First-principles data

With r²SCAN+rVV10, we obtain for a C atom (in a molecule with no bond to the surface; bonded to 2 H and 2 C) of intact adsorbed (3-aminopropyl)triethoxysilane on α-Al2O3 (0001) (hydroxylated, bridging OH: 15.3 nm⁻²) (surface concentration Γ = 0.73 nm⁻²) a d(C–H) of 1.10 angstrom, a minimum bond distance r_min(C–C) of 1.53 angstrom, a maximum C–C bond length of 1.54 angstrom and a perpendicular height above the outermost heavy atom of the adsorbate-free substrate of 4.0 angstrom.